HSE06 predicts that Na₂NbO₆Sb [R3] has a calculated least direct gap of 4.52 eV.

r2SCAN+rVV10 predicts that rubidium lanthanum lutetium oxide (Rb₂LaLuO₄) [P3̄m1] has a formation energy of -2.90 eV/atom.